First-principles data

monoclinic ZrO$_2$ (P2$_1$/c, no. 14), substitutional Ge on the Zr site adjacent to substitutional Mg on the Zr site, minimum-energy configuration at every charge state; DD-r²SCAN (remark: not checked against measurements); relaxation volume (charge -2, Fermi level at the valence band top): 0.3 Å³; relaxation volume (charge -2, Fermi level at the conduction band bottom): -0.4 Å³; slope of the formation energy with tensile biaxial strain in the (001) plane (charge -2, Fermi level at the valence band top): 141 meV/%; slope of the formation energy with tensile strain under uniaxial stress along [100] (charge -2, Fermi level at the valence band top): -83 meV/%
ordered Hf$_{0.5}$Zr$_{0.5}$O$_2$ (Cmmm, no. 65), Ar interstitial, at the chemical-potential limit giving the lowest formation energy, Δμ(Ar) = 0 eV (elemental reference); r²SCAN with HSE06 band edges (remark: a lower state may be missing; the guest may have taken a host atom's site; not checked against measurements); formation energy with Fermi level at valence band top (charge +2): 2.87 eV
an As vacancy near the interface of Al2O3 on In-terminated InAs(001), 8.2 Å into the InAs from interface 2, the lower cation-terminated (001) face of InAs against Al2O3, at a site bonded to 4 In; TASK (remark: one site in one model; one charge is only metastable; the same calculation in HSE06 missed its lab check); transition level above valence band of InAs (+3/+2): -0.04 eV; transition level above valence band of InAs (+3/+1): -0.37 eV; transition level above valence band of InAs (+2/+1): -0.70 eV; transition level above valence band of InAs (+1/0): 0.59 eV
Ru(CO)$_4$* dissociation to Ru(CO)$_3$* + CO* on CO-precovered Ru(0001) (3.9 CO nm⁻²), A = 1.02 nm²; rev-vdW-DF2 (remark: this method missed its lab check on clean surfaces' barriers; a ligand is bound by another atom than usual; an adsorbed state may be short-lived; the barrier may be far too high, as the top wasn't joined to the reactant; no saddle, as the path falls straight to the products); energy of the proposed path's top above the adsorbed reactant: 0.35 eV
β-Si$_3$N$_4$(0001) (NH$_2$: 6.0 nm⁻², NH: 6.0 nm⁻²), band of the symmetric N-H stretch of weakly hydrogen-bonded NH2 bonded to Si (6 modes per cell) at the reacting site before the step N-H* + HfBr4 → N-HfBr3* + HBr, simulation cell of 1.5 nm²; r²SCAN+rVV10; mean length of the stretching bonds: 1.011 Å; Cartesian force constant between the bond's two atoms (along the bond): 41.8 eV/Å²; hydrogen-bond length from H to N: 2.24 Å
surface reaction NbCl$_5$* → NbCl$_4$* + Cl* on silicon-terminated NbSi$_2$(10-12) precovered with 6.5 CH$_3$/nm², A = 1.53 nm²; optB88-vdW//rev-vdW-DF2 (remark: the same calculation in rev-vdW-DF2 missed its lab check on clean surfaces' barriers; the surface itself rearranges; includes a transfer of charge that depends on the cell, and is probably overstated; the layer rearranges into a higher form than its reference, and a lower one may exist; may include a further rebuilding of the surface; getting through the layer probably has a higher barrier); activation barrier from the adsorbed reactant: 1.25 eV
Pd2 Si1 (P-62m, no. 189), Mo interstitial migration; DFT-r2SCAN (remark: not checked against measurements; a lower, disordered structure isn't counted; the whole cell distorts, so it may depend on the cell's size); migration barrier (within the (001) plane): 1.98 eV; solution energy at the highest saddle (against bulk Mo): 4.24 eV
gas-phase dissociative ionization e⁻ + RuH(hfac)(CO)2 → RuH(CO)2⁺ + hfac + 2 e⁻, hfac: hexafluoroacetylacetonato; ωB97M-V//ωB97X-D3(BJ) (remark: not checked against measurements); thermochemical threshold energy at 0 K: 12.02 eV